Q: What does HSE06 give for a silicon-on-hafnium substitution (SiHf) in m-HfO2 (spin state with total moment 0 μB for defect charge 0 and 1 μB for defect charge -1, metastable form of the defect at charge 0) (remark: the host also self-traps holes; such energies were too low in their lab check)?
A: The vertical luminescence energy for valence-band hole capture, initial defect charge -1 is 2.59 eV.

Task: estimate the HSE06 result for a substitutional chlorine impurity (ClSi) in Si-I (spin state with total moment 0 μB for defect charge +1 and 1 μB for defect charge 0) (remark: the spin is unsure; may be a broken-symmetry spin state; such energies were too low in their lab check).
Answer: Eem^vert (e⁻ capture, initial q = +1) 0.29 eV, vertical optical transition energy for electron ionization at q = 0 0.55 eV, vertical luminescence energy for valence-band hole capture, initial defect charge 0 0.59 eV and Franck-Condon photoionization energy for hole release from charge +1 0.85 eV

Q: What does DD-r2SCAN give for a sulfur-on-silicon substitution (SSi) in 4H-SiC (P6_3mc) (Si_k site, net magnetic moment 0 μB when the charge is +2 and 1 μB when it is +1) (remark: the same atoms are lower as another defect; such values missed their lab check)?
A: The Eem^vert (e⁻ capture, initial q = +2) is 0.49 eV, the vertical optical transition energy for electron ionization at q = +1 is 2.69 eV, the vertical luminescence energy for valence-band hole capture, initial defect charge +1 is 0.81 eV and the Franck-Condon photoionization energy for hole release from charge +2 is 3.01 eV.

Q: What does r2SCAN give for a zinc-on-silicon substitution (ZnSi) in β-Si3N4 (spin state with total moment 1 μB for defect charge +1 and 2 μB for defect charge 0) (remark: the spin is unsure; a lower electronic state was found; one charge would lose its carrier to a band; such energies were too low in their lab check)?
A: The Eem^vert (e⁻ capture, initial q = +1) is 1.95 eV and the Franck-Condon photoionization energy for hole release from charge +1 is 3.04 eV.

Task: estimate the HISS result for an yttrium-on-silicon substitution (YSi) in low quartz (SiO2) (spin state with total moment 2 μB for defect charge +1 and 1 μB for defect charge 0) (remark: it has rearranged away from the named sites; the same atoms are lower as another defect; such values missed their lab check).
Answer: Eem^vert (e⁻ capture, initial q = +1) 5.30 eV, vertical optical transition energy for electron ionization at q = 0 8.95 eV and Franck-Condon photoionization energy for hole release from charge +1 3.68 eV

Q: What does HISS give for Sc on Ga's site next to a vacancy of N in wurtzite GaN (P63mc) (net spin 0 μB at charge +3 and 1 μB at charge +2, in a metastable form at charge +2) (remark: the pair isn't bound at some charges; such values missed their lab check)?
A: The Eem^vert (e⁻ capture, initial q = +3) is 2.07 eV and the Franck-Condon photoionization energy for hole release from charge +3 is 1.99 eV.

Task: estimate the r2SCAN result for a silver-on-titanium substitution (AgTi) in rutile (TiO2) (spin state with total moment 1 μB for defect charge -2 and 0 μB for defect charge -3) (remark: depends on the cell's size; such energies were too low in their lab check).
Answer: Eem^vert (e⁻ capture, initial q = -2) 0.42 eV and vertical optical transition energy for electron ionization at q = -3 1.70 eV

Q: What does DD-r2SCAN give for a vacant oxygen site (VO) in monoclinic ZrO2 (P2_1/c) (O site with Zr coordination number 3 and average bond distance 2.09 Å, supercell moment 0 μB for charge +2, 1 μB for charge +1) (remark: such values missed their lab check)?
A: The Eem^vert (e⁻ capture, initial q = +2) is 0.86 eV and the vertical optical transition energy for electron ionization at q = +1 is 3.18 eV.

Q: What does HISS give for a nitrogen interstitial defect (N_i) in ZnGaInO4 (P2/m) (ordered-cation model, N↑ − N↓ equivalent to 2 μB at q = +1 and 1 μB at q = 0, q = +1 not in its lowest-energy configuration but a metastable one) (remark: one charge is never the lowest (negative U); such values missed their lab check)?
A: The Eem^vert (e⁻ capture, initial q = +1) is 0.07 eV, the vertical optical transition energy for electron ionization at q = 0 is 3.13 eV, the vertical luminescence energy for valence-band hole capture, initial defect charge 0 is 0.91 eV and the Franck-Condon photoionization energy for hole release from charge +1 is 3.98 eV.

Q: What does r2SCAN give for a rhodium interstitial defect (Rh_i) in α-Al2O3 (R-3c) (spin state with total moment 0 μB for defect charge +3 and 1 μB for defect charge +2, metastable form of the defect at charge +2) (remark: such energies were too low in their lab check)?
A: The Eem^vert (e⁻ capture, initial q = +3) is 2.65 eV, the vertical optical transition energy for electron ionization at q = +2 is 5.65 eV, the vertical luminescence energy for valence-band hole capture, initial defect charge +2 is 1.50 eV and the Franck-Condon photoionization energy for hole release from charge +3 is 4.51 eV.

Task: estimate the HSE06 result for Y on Si's site in zinc-blende SiGe (F-43m) (an ordered alloy, net spin 1 μB at charge 0 and 0 μB at charge -1) (remark: such energies were too low in their lab check).
Answer: Eem^vert (e⁻ capture, initial q = 0) 0.60 eV, vertical optical transition energy for electron ionization at q = -1 0.95 eV, vertical luminescence energy for valence-band hole capture, initial defect charge -1 0.15 eV and Franck-Condon photoionization energy for hole release from charge 0 0.49 eV

Q: What does r2SCAN give for a silver-on-gallium substitution (AgGa) in beta-Ga2O3 (C2/m) (Ga site with O coordination number 6 and average bond distance 2.00 Å, supercell moment 0 μB for charge +2, 1 μB for charge +1) (remark: one charge would lose its carrier to a band; such energies were too low in their lab check)?
A: The Eem^vert (e⁻ capture, initial q = +2) is 2.44 eV.

Task: estimate the HSE06 result for a vacant nitrogen site (VN) in wurtzite AlN (P6_3mc) (spin state with total moment 0 μB for defect charge +1 and 1 μB for defect charge 0) (remark: such energies were too low in their lab check).
Answer: Eem^vert (e⁻ capture, initial q = +1) 0.45 eV, vertical optical transition energy for electron ionization at q = 0 2.31 eV, vertical luminescence energy for valence-band hole capture, initial defect charge 0 3.28 eV and Franck-Condon photoionization energy for hole release from charge +1 5.15 eV

Task: estimate the HISS result for a platinum-on-hafnium substitution (PtHf) in ZrHfO4 (Pc) (spin state with total moment 1 μB for defect charge -3 and 0 μB for defect charge -4) (remark: it has rearranged away from the named sites; one charge is never the lowest (negative U); such values missed their lab check).
Answer: Eem^vert (e⁻ capture, initial q = -3) 0.32 eV and vertical optical transition energy for electron ionization at q = -4 3.62 eV

Q: What does HSE06 give for a vacant hafnium site (VHf) in HfSiO4 (I4_1/amd) (spin state with total moment 1 μB for defect charge +1 and 0 μB for defect charge 0) (remark: such energies were too low in their lab check)?
A: The Eem^vert (e⁻ capture, initial q = +1) is 4.76 eV and the Franck-Condon photoionization energy for hole release from charge +1 is 2.48 eV.